PBEsol on HSE06 geometries gives the ($\mathrm{Te_{As}}$ + $\mathrm{Vac_{Ga}}$) complex in gallium arsenide (charge -1, spin 1/2, about Cs symmetry, nucleus: As with 4 Ga at 2.45 to 2.48 Å, 4.06 Å from the atom with the most spin, mean of 2 alike) (remark: sensitive to the k-mesh; the isotropic part lacks core polarization; in a test radical the isotropic part was over 25% off the all-electron value) an isotropic ⁷⁵As hyperfine coupling a of 16.7 MHz and an axial ⁷⁵As hyperfine coupling b (A∥ = a + 2b) of 16.6 MHz.